Simulation summary

compound; system; theory; result
third transition state in the aqueous oxidation of the Si-H bond of Si(OH)-H on an edge of a ten-atom cage cut from silicon and capped with H, as on a (100) face (a cluster model of silicon) by H2O2 with HCl; "3 further explicit waters, etchant at 1 mol/L, its parts already together, multistep oxidation; at this point: H-O forms, Si-H breaks, O-O breaks and 2 H transfers"; ωB97M-V/SMD//B3LYP-D4; "Si-H Wiberg bond order (bond to the leaving group) 0.67; intrinsic atomic orbital charge on the central Si 0.80 e; intrinsic atomic orbital charge on the leaving H -0.17 e"
intermediate in the aqueous oxidation of the Si-H bond of Si(SiH3)(OH)2-H (a cluster model of silicon) by H2O2 with NH3; "3 further explicit waters, etchant at 1 mol/L, its parts already together, multistep oxidation; at this point: adduct"; ωB97M-V/SMD//B3LYP-D4; "Si-H Wiberg bond order (bond to the leaving group) 0.82; intrinsic atomic orbital charge on the central Si 1.22 e; intrinsic atomic orbital charge on the leaving H -0.22 e"
the intermediate in the aqueous cleavage of the Si-H bond of SiH(GeH3)(OH)-H (a cluster model of SiGe) by water; "3 further explicit waters, in pure water, associative path; at this point: adduct"; ωB97M-V/SMD//B3LYP-D4; "Si-H Wiberg bond order (bond to the leaving group) 0.85; intrinsic atomic orbital charge on the central Si 1.12 e; intrinsic atomic orbital charge on the leaving H -0.21 e"
intermediate in the aqueous oxidation of the Si-H bond of SiH2(NH2)-H (a cluster model of hydrogen-rich nitride or polysilazane) by H2O2; "3 further explicit waters, etchant at 1 mol/L, multistep oxidation; at this point: adduct"; ωB97M-V/SMD//B3LYP-D4; "Si-H Wiberg bond order (bond to the leaving group) 0.90; intrinsic atomic orbital charge on the central Si 0.97 e; intrinsic atomic orbital charge on the leaving H -0.20 e; Si-O Wiberg bond order (new bond) 0.51"
intermediate in the aqueous cleavage of the Si-H bond of Si(SiH3)3-H (a cluster model of silicon) by OH⁻; "no further explicit waters, etchant at 1 mol/L, associative path; at this point: adduct"; ωB97M-V/SMD//B3LYP-D4; "Si-H Wiberg bond order (bond to the leaving group) 0.89; intrinsic atomic orbital charge on the central Si 0.55 e; intrinsic atomic orbital charge on the leaving H -0.16 e; Si-O Wiberg bond order (new bond) 0.54"
first transition state in the aqueous cleavage of the Si-H bond of SiH(GeH3)2-H (a cluster model of SiGe) by OH⁻ with N(CH3)4⁺; "3 further explicit waters, etchant at 1 mol/L, its parts already together, associative path; at this point: Si-O forms"; ωB97M-V/SMD//B3LYP-D4; "Si-H Wiberg bond order (bond to the leaving group) 0.94; intrinsic atomic orbital charge on the central Si 0.35 e; intrinsic atomic orbital charge on the leaving H -0.14 e; Si-O Wiberg bond order (forming bond) 0.16"